Computed values

freestanding ZrO$_{2}$ membrane with (111) faces and 5 cation layers, derived from the polar oIII polymorph (Pca2_1), polar axis c, with 1 × (3 O replaced by 2 N) on each face per 46 Å² cell by one-shot HSE06 on r²SCAN+rVV10 orbitals and geometries (remark: not checked against measurements; it may have no barrier to the lower form; only metastable; the k-mesh can miss a band edge) → electron affinity (from the bulk band edge, polarization's positive face) 2.34 eV, electron affinity (from the bulk band edge, polarization's negative face) 2.17 eV
substrate-free HfO$_{2}$ film 8 cation layers thick, cut parallel to the (101) plane of the non-polar Pbcn crystal, indexed on a 4.9 × 5.7 × 5.2 Å cell, with 3 H2O taken up on each face per 41 Å² cell by r²SCAN+rVV10 (remark: not checked against measurements; sensitive to the arrangement of H; the k-mesh can miss a band edge) → electron affinity (from the bulk band edge, mean of both faces) 1.50 eV
m-Hf$_{0.5}$Zr$_{0.5}$O$_{2}$ (011) slab in vacuum (P21/c, 8 cation layers), Hf and Zr in alternate planes, 2×1 cell, bare by r²SCAN+rVV10 (remark: not checked against measurements; the k-mesh can miss a band edge) → electron affinity (from the bulk band edge, mean of both faces) 2.05 eV